Simulation summary

Compound; Space group; Case; Functional; Result; observed
GaInBaO₄; I4̄, #82; -; r²SCANh; energy of formation -2.17 eV per atom; -
Mn₃V₃C; Fd3̄m, #227; -; GGA-PBEsol; "shear modulus 125 GPa; Young's modulus 323 GPa"; -
ZrRhTe₄; P2/m, #10; -; r²SCAN+rVV10; volume 27.9 Å³ per atom; -
Al₂Be₃B₃P₃O₁₈; P6̄2c, #190; -; HSE; "theoretical least direct gap 7.82 eV; density 2.81 g/cm³; energy above competing phases 69 meV/atom"; -
CoTa₂B₂; P4/mbm, #127; -; GGA-PBEsol; energy of formation -0.70 eV per atom; -
La3Th4Ga3; P-1; -; r²SCAN; energy of formation -0.39 eV per atom; -
GdNbSiN4; Cc; -; r²SCAN; theoretical band gap 2.33 eV; -
InSc₃Se₄; P4/mmm, #123; -; r²SCAN+rVV10; "density 4.61 g/cm³; energy above competing phases 328 meV/atom; cohesive energy 4.67 eV/atom; states at Fermi level 0.34 per eV per atom"; -
Ga₂ZnNi₆V₃; P3̄m1, #164; -; r²SCAN; volume 11.8 Å³ per atom; -
Bi₃RhCa₃; P2₁/m, #11; -; r²SCAN+rVV10; net moment 0.00 μB per atom; -
Sr3MgSi8; P-3m1; -; r²SCAN; net moment 0.00 μB per atom; -
Ti₅Si₄; Pnma, #62; -; r²SCAN; net moment 0.00 μB per atom; -
AlRe₃; Pm3̄n, #223; -; GGA-PBEsol; bulk modulus 307 GPa; -
CuAsS; Imm2, #44; -; r²SCAN; "density 4.90 g/cm³; cohesive energy 3.41 eV/atom; states at Fermi level 0.027 per eV per atom"; CuAsS (lautite, Pna21): density 4.818 g/cm³ (calculated from X-ray cell)
V₆Ti₅Sc₂MgCaN₁₅; C2, #5; -; r²SCAN; energy of formation -1.59 eV per atom; -
Cu₅ThSb₃; Cmcm, #63; compare: mixture; LDA against the same mixture relaxed again; energy in LDA above the mixture of its competing phases 151 meV per atom; -